Simulation summary

r2SCAN+rVV10 with HSE06 band edges predicts that antifluorite sodium oxide (111) on top of tetragonal tin dioxide (100) has a VBM of Na<sub>2</sub>O relative to SnO<sub>2</sub> of 2.60 eV and a CBM of Na<sub>2</sub>O relative to SnO<sub>2</sub> of 3.34 eV. r2SCAN+rVV10 gives orthorhombic palladium monosilicide (011) deposited on hexagonal SrAg<sub>5</sub>(10-10) a work of separation per unit area of 2.23 J/m², a shortest interfacial contact distance of 2.35 Å and a contact potential difference Φ(PdSi) − Φ(SrAg<sub>5</sub>) of 1.73 eV.